We ran OFR2 on MnNi3Al2 (P4/mmm) and found that its density of states within about 0.2 eV of the Fermi energy is 0.519 states/eV per atom, its spin polarization near E_F is -23.65 % and its largest local magnetic moment (spin contribution) is 3.574 Bohr magnetons.
When InSc2BSb4 (No. 115) is calculated with DFT (PBEsol), the density of states within about 0.2 eV of the Fermi energy is 0.324 states/eV per atom.
We ran vdW-DF-C09 on Pt8Al (No. 139) (-2% uniaxial deformation along [001]) and found that its density of states within about 0.2 eV of the Fermi energy is 0.916 states/eV per atom, its strain-induced change in total energy is 2.532 meV atom⁻¹ and its axial stress under uniaxial loading (tensile positive) is -2.414 GPa.
When Cu2ZnVS4 (No. 82) is calculated with DFT (PBEsol), the density of states within about 0.2 eV of the Fermi energy is 0.345 states/eV per atom, the spin polarization near E_F is 99.86 % and the largest local magnetic moment (spin contribution) is 1.072 Bohr magnetons.
We ran TPSS on Bi2AsSeCl (I-4m2) (at 1 GPa) and found that its density of states within about 0.2 eV of the Fermi energy is 0.098 states/eV per atom.
When Hf4Co2Cu (R-3m) is calculated with WC, the density of states within about 0.2 eV of the Fermi energy is 1.026 states/eV per atom.
We ran BEEF-vdW on Ta2W3Ga (No. 65) (lattice fixed to that of Ta2W3Sn) and found that its density of states within about 0.2 eV of the Fermi energy is 0.698 states/eV per atom.
We ran DFT-LDA on HfZrTaS6 (P3m1) and found that its density of states within about 0.2 eV of the Fermi energy is 0.305 states/eV per atom.
When Pt2Fe5Pd3 (No. 10) (lattice fixed to that of Mn2Fe5Pd3) is calculated with optB86b-vdW, the density of states within about 0.2 eV of the Fermi energy is 0.582 states/eV per atom, the spin polarization near E_F is -34.77 % and the largest local magnetic moment (spin contribution) is 2.733 Bohr magnetons.
When V4TiC5 (R-3m) (+2% biaxial strain in the (0001) plane, other dimensions held) is calculated with r2SCAN meta-GGA, the density of states within about 0.2 eV of the Fermi energy is 0.400 states/eV per atom and the average in-plane stress (σ_xx + σ_yy)/2 (tensile > 0) is 13.93 GPa.
We ran DFT-LDA on CuNi (No. 51) (lattice fixed to that of CuPt) and found that its density of states within about 0.2 eV of the Fermi energy is 1.664 states/eV per atom, its mean Fermi speed is 1.540 10⁵ m/s, its spin polarization near E_F is -63.66 % and its largest local magnetic moment (spin contribution) is 0.332 Bohr magnetons.
When LaIrCoSi2 (No. 119) is calculated with SCAN, the density of states within about 0.2 eV of the Fermi energy is 0.350 states/eV per atom.